Calculated properties

compound	symmetry	theory	result	experimental value
Sr₂NbMoO₆	P2₁/c	r2SCAN+U	theoretical density 5.83 g/cm^3; decomposition energy (negative if stable) -55 meV/atom	-
CaBi2	Cmmm	r2SCAN meta-GGA	theoretical density 8.09 g/cm^3; decomposition energy (negative if stable) 28 meV/atom; cohesive energy 2.81 eV atom⁻¹; density of states at the Fermi level 0.34 per eV per atom	-
HoIr2	Fd-3m	DFT (PBE)	theoretical density 16.91 g/cm^3; decomposition energy (negative if stable) -140 meV/atom; density of states at the Fermi level 0.56 per eV per atom	-
RbRhO₂	P6₃/mmc	DFT (PBE)	theoretical density 6.59 g/cm^3; decomposition energy (negative if stable) -57 meV/atom; cohesive energy 4.14 eV atom⁻¹	-
CH₉P₂O₂N	P1	r2SCAN+D4	theoretical density 1.35 g/cm^3; decomposition energy (negative if stable) 167 meV/atom	-
β-MgSO₄	-	r2SCAN meta-GGA	theoretical density 2.93 g/cm^3; decomposition energy (negative if stable) 5 meV/atom; cohesive energy 4.79 eV atom⁻¹	MgSO4 (orthorhombic): density = 2.93 g/cm³; MgSO4 (phase not stated): cohesive energy = 4.668 eV per atom (from formation enthalpy)
Ti₃SbH₂	P4₂/mmc	r2SCAN meta-GGA	theoretical density 5.94 g/cm^3; cohesive energy 4.09 eV atom⁻¹; density of states at the Fermi level 0.59 per eV per atom	-
stannite-type Cu₂HgGeS₄	-	DFT (PBE)	theoretical density 5.34 g/cm^3; decomposition energy (negative if stable) 0 meV/atom; cohesive energy 3.19 eV atom⁻¹; density of states at the Fermi level 0.00 per eV per atom	density = 5.5339 g/cm³ (low-temperature tetragonal, calculated from X-ray cell)